Calculated properties

Calculations on triclinic Na4NpO4(OH)3·2H2O [#2] with r²SCAN yield a bulk-to-shear modulus ratio of 2.31, a longitudinal sound velocity of 4.06 km/s, a transverse sound velocity of 2.13 km/s, a Debye-averaged speed of sound of 2.38 km/s, a T_Debye of 319 K and a minimum phonon thermal conductivity of 0.94 W/(m K). With r²SCAN, we obtain for hexagonal HfCoAl [#189] (remark: metallic, and in good metals electrons carry most of the heat) a bulk-to-shear modulus ratio of 1.91, a longitudinal sound velocity of 5.15 km/s, a transverse sound velocity of 2.86 km/s, a Debye-averaged speed of sound of 3.19 km/s, a T_Debye of 382 K and a minimum phonon thermal conductivity of 0.98 W/(m K). Calculations on tetragonal LaCuTa2O7Cl [#123] with r²SCAN yield a bulk-to-shear modulus ratio of 2.79, a longitudinal sound velocity of 6.01 km/s, a transverse sound velocity of 2.96 km/s, a Debye-averaged speed of sound of 3.33 km/s, a T_Debye of 405 K and a minimum phonon thermal conductivity of 1.1 W/(m K). Calculations on cubic Laves phase PrPt2 with r²SCAN (remark: metallic, and in good metals electrons carry most of the heat) yield a bulk-to-shear modulus ratio of 2.30, a longitudinal sound velocity of 4.17 km/s, a transverse sound velocity of 2.19 km/s, a Debye-averaged speed of sound of 2.45 km/s, a T_Debye of 270 K and a minimum phonon thermal conductivity of 0.65 W/(m K). Calculations on orthorhombic SrLaPd2Ge4 [#38] with r²SCAN (remark: metallic, and in good metals electrons carry most of the heat) yield a bulk-to-shear modulus ratio of 2.37, a longitudinal sound velocity of 4.32 km/s, a transverse sound velocity of 2.24 km/s, a Debye-averaged speed of sound of 2.51 km/s, a T_Debye of 269 K and a minimum phonon thermal conductivity of 0.63 W/(m K). Calculations on SrZnNi(PO4)2 [P-1] with r2SCAN+U yield a bulk-to-shear modulus ratio of 1.96, a longitudinal sound velocity of 5.95 km/s, a transverse sound velocity of 3.28 km/s, a Debye-averaged speed of sound of 3.66 km/s, a T_Debye of 479 K and a minimum phonon thermal conductivity of 1.3 W/(m K). Calculations on Ta2Co2Zn [P4/mbm] with r²SCAN (remark: metallic, and in good metals electrons carry most of the heat) yield a bulk-to-shear modulus ratio of 2.21, a longitudinal sound velocity of 4.91 km/s, a transverse sound velocity of 2.61 km/s, a Debye-averaged speed of sound of 2.92 km/s, a T_Debye of 358 K and a minimum phonon thermal conductivity of 0.96 W/(m K). With r2SCAN+U, we obtain for perovskite NaMnF3 a bulk-to-shear modulus ratio of 2.33, a longitudinal sound velocity of 5.44 km/s, a transverse sound velocity of 2.84 km/s, a Debye-averaged speed of sound of 3.18 km/s, a T_Debye of 407 K and a minimum phonon thermal conductivity of 1.1 W/(m K). Calculations on triclinic Bi4MgO8 [#1] with r²SCAN yield a bulk-to-shear modulus ratio of 2.34, a longitudinal sound velocity of 3.66 km/s, a transverse sound velocity of 1.91 km/s, a Debye-averaged speed of sound of 2.14 km/s, a T_Debye of 255 K and a minimum phonon thermal conductivity of 0.67 W/(m K). Calculations on monoclinic C7H4AgNO2S2 [#14] with r2SCAN+rVV10 yield a bulk-to-shear modulus ratio of 2.81, a longitudinal sound velocity of 3.19 km/s, a transverse sound velocity of 1.57 km/s, a Debye-averaged speed of sound of 1.76 km/s, a T_Debye of 230 K and a minimum phonon thermal conductivity of 0.68 W/(m K). Calculations on tetragonal Ca8MgN4 [#87] with r²SCAN (remark: metallic, and in good metals electrons carry most of the heat) yield a bulk-to-shear modulus ratio of 2.07, a longitudinal sound velocity of 5.93 km/s, a transverse sound velocity of 3.22 km/s, a Debye-averaged speed of sound of 3.59 km/s, a T_Debye of 380 K and a minimum phonon thermal conductivity of 0.87 W/(m K). Calculations on rhombohedral Sc(H2PO4)3 [#161] with r²SCAN yield a bulk-to-shear modulus ratio of 1.96, a longitudinal sound velocity of 6.32 km/s, a transverse sound velocity of 3.48 km/s, a Debye-averaged speed of sound of 3.88 km/s, a T_Debye of 508 K and a minimum phonon thermal conductivity of 1.4 W/(m K).